{"formula": "SrCeCuSe2S", "sg": "Cmcm", "xc": "HSE06 hybrid DFT", "theoretical band gap [eV]": 2.01}
{"formula": "C19H15ClN2O", "sg": "P-1", "xc": "r2SCAN+rVV10", "theoretical band gap [eV]": 2.33}